DFT results

ilmenite-type zinc metatitanate [R3̄, no. 148], (112̄0) surface plane, 5.1 Å film by PBEsol → E_vac − E_CBM 4.06 eV
ThAgPO, thin (100)-oriented layer, about 8 Å thick (on the ordered crystal's own axes), with Hf for the outermost Th by r2SCAN+SOC → E_vac − E_CBM 3.61 eV
tin(IV) oxide [I4/m, no. 87], (100) surface plane, 16.2 Å film by HSE06@PBE → E_vac − E_CBM 6.39 eV; vs expt.: SnO2 (P42/mnm): electron affinity = 4.8 eV
α-NaFeO2-type SrHfN2 [R-3m], (11-20) surface, 9.9 Å film by HSE06@PBE → E_vac − E_CBM 1.58 eV
SnGe₅ [P3m1, no. 156], (112̄0) surface plane, 6.3 Å film, hydrogen-capped by rev-vdW-DF2 → E_vac − E_CBM 3.89 eV
aluminium arsenide, thin (110)-oriented layer, about 10 Å thick, with Sb for the outermost As by AM05 → E_vac − E_CBM 4.44 eV
SnSiO4 [P21212], (010) surface, 9.8 Å film by LDA → E_vac − E_CBM 5.52 eV
thallium monofluoride, 2D sheet by HSE03 → E_vac − E_CBM 1.88 eV